Simulation summary

At the r²SCAN level, Fe1 N1 Ni2 Rh1 (space group P4/mmm, tetragonal) shows a Fe 3d contribution to N(EF) in states per eV per Fe atom of 0.45, a Ni 3d contribution to N(EF) in states per eV per Ni atom of 0.94, a Rh 4d contribution to N(EF) in states per eV per Rh atom of 1.00 and a N 2p contribution to N(EF) in states per eV per N atom of 0.26.